Calculated properties

r2SCAN gives Ag2Zn (space group P-62m) a mean Bader charge (Ag) of -0.13 e and a mean Bader charge (Zn) of 0.27 e.
r2SCAN predicts that ZrTaP (space group Pnma) has a mean Bader charge (Zr) of 1.35 e, a mean Bader charge (Ta) of 0.43 e and a mean Bader charge (P) of -1.78 e.
r2SCAN+rVV10 gives Ca3In2Cl8 (space group C2/m) a mean Bader charge (Ca) of 1.59 e, a mean Bader charge (In) of 0.83 e and a mean Bader charge (Cl) of -0.80 e.
r2SCAN gives Y4Mg5Ni2 (space group P2/m) a mean Bader charge (Y) of 1.30 e, a mean Bader charge (Mg) of -0.06 e and a mean Bader charge (Ni) of -2.44 e.
r2SCAN gives Sr3CaRh (space group Ima2) a mean Bader charge (Sr) of 0.82 e, a mean Bader charge (Ca) of 0.53 e and a mean Bader charge (Rh) of -2.98 e.
r2SCAN predicts that TiAgIn (space group Cmcm) has a mean Bader charge (Ti) of 1.00 e, a mean Bader charge (Ag) of -0.59 e and a mean Bader charge (In) of -0.40 e.
r2SCAN gives Ti2Ni2Cu3 (space group C2/m) a mean Bader charge (Ti) of 1.39 e, a mean Bader charge (Ni) of -0.75 e and a mean Bader charge (Cu) of -0.43 e.
r2SCAN gives Ba2MgH6 (space group P-3m1) a mean Bader charge (Ba) of 1.42 e, a mean Bader charge (Mg) of 1.65 e and a mean Bader charge (H) of -0.75 e.
r2SCAN gives Zr2FePdSb2 (space group I-42d) a mean Bader charge (Zr) of 1.53 e, a mean Bader charge (Fe) of -0.79 e, a mean Bader charge (Pd) of -1.18 e and a mean Bader charge (Sb) of -0.55 e.
r2SCAN gives MgCu6Zn6 (space group Immm) a mean Bader charge (Mg) of 1.61 e, a mean Bader charge (Cu) of -0.29 e and a mean Bader charge (Zn) of 0.02 e.
r2SCAN predicts that Zr3Fe2Cu2P4 (space group P-3m1) has a mean Bader charge (Zr) of 1.67 e, a mean Bader charge (Fe) of 0.37 e, a mean Bader charge (Cu) of -0.34 e and a mean Bader charge (P) of -1.26 e.
r2SCAN predicts that C14 WBe2 (space group P6_3/mmc) has a mean Bader charge (W) of -1.62 e and a mean Bader charge (Be) of 0.81 e.
r2SCAN+rVV10 predicts that C8H16N6O6S2 (space group P-1) has a mean Bader charge (C) of 0.42 e, a mean Bader charge (H) of 0.40 e, a mean Bader charge (O) of -1.41 e, a mean Bader charge (N) of -1.33 e and a mean Bader charge (S) of 3.39 e.
r2SCAN+U predicts that Sr2NbVO6 (space group I4/m) has a mean Bader charge (Sr) of 1.63 e, a mean Bader charge (Nb) of 2.81 e, a mean Bader charge (V) of 1.99 e and a mean Bader charge (O) of -1.34 e.
r2SCAN predicts that NaLiTi3O7 (space group Fmmm) has a mean Bader charge (Na) of 0.90 e, a mean Bader charge (Li) of 0.91 e, a mean Bader charge (Ti) of 2.33 e and a mean Bader charge (O) of -1.26 e.
r2SCAN+rVV10 predicts that Nb3BrCl7 (space group Cm) has a mean Bader charge (Nb) of 1.58 e, a mean Bader charge (Br) of -0.45 e and a mean Bader charge (Cl) of -0.61 e.